{"compound": "Y8Ge3PTe4", "space_group": "R-3m, no. 166", "method": "r²SCAN+rVV10", "C11 [GPa]": 131, "C12 [GPa]": 34.2, "C13 [GPa]": 45.3, "C33 [GPa]": 117, "C44 [GPa]": 57.7, "C14 [GPa]": -17.7}
{"compound": "FeV2Ti8", "space_group": "C2/m, no. 12", "method": "r2SCAN", "C46 [GPa]": 7.1}
{"compound": "Fe3TeO8", "space_group": "P2", "method": "r²SCAN+U", "C46 [GPa]": 29.3}
{"compound": "Pt7Ni2La3", "space_group": "R-3m, no. 166", "method": "r2SCAN", "C11 [GPa]": 266, "C12 [GPa]": 129, "C13 [GPa]": 107, "C33 [GPa]": 246, "C44 [GPa]": 51.2, "C14 [GPa]": 9.5}
{"compound": "V4O9", "space_group": "C2/m, no. 12", "method": "r²SCAN+U", "C44 [GPa]": 23.9, "C55 [GPa]": 32.6, "C66 [GPa]": 63.0, "C15 [GPa]": -1.6, "C25 [GPa]": -4.1, "C35 [GPa]": -0.7}
{"compound": "Ti5CrN6", "space_group": "C2/m, no. 12", "method": "r2SCAN", "C11 [GPa]": 550, "C12 [GPa]": 146, "C13 [GPa]": 171, "C22 [GPa]": 547, "C23 [GPa]": 176, "C33 [GPa]": 522}
{"compound": "PdTe2O5", "space_group": "C2/c, no. 15", "method": "r²SCAN+rVV10", "C44 [GPa]": 28.9, "C55 [GPa]": 23.5, "C66 [GPa]": 40.8, "C15 [GPa]": -4.2, "C25 [GPa]": -13.8, "C35 [GPa]": 2.8}
{"compound": "AuLa3O6", "space_group": "P2/m, no. 10", "method": "r2SCAN", "C46 [GPa]": -7.1}
{"compound": "La2RuAu", "space_group": "Amm2", "method": "r2SCAN", "C11 [GPa]": 82.3, "C12 [GPa]": 60.4, "C13 [GPa]": 53.7, "C22 [GPa]": 91.7, "C23 [GPa]": 43.7, "C33 [GPa]": 99.3}
{"compound": "AuAg2Sr", "space_group": "Cmcm, no. 63", "method": "r2SCAN", "C44 [GPa]": 17.5, "C55 [GPa]": 33.1, "C66 [GPa]": 20.0}
{"compound": "Mg17Ba2", "space_group": "R-3m, no. 166", "method": "r2SCAN", "C11 [GPa]": 64.2, "C12 [GPa]": 18.6, "C13 [GPa]": 13.7, "C33 [GPa]": 70.5, "C44 [GPa]": 20.4, "C14 [GPa]": -1.0}
{"compound": "Pt2ZrY2", "space_group": "P4/mbm, no. 127", "method": "r2SCAN", "C11 [GPa]": 154, "C12 [GPa]": 106, "C13 [GPa]": 89.5, "C33 [GPa]": 132, "C44 [GPa]": 38.5, "C66 [GPa]": 34.0}